{"formula": "Pd2CuIn", "sg": "I4/mmm, no. 139", "case": "neutral Pd on the Cu site, 32-atom supercell", "xc": "r²SCAN", "density of states within about 0.4 eV of the Fermi energy [states/eV per atom]": 0.262}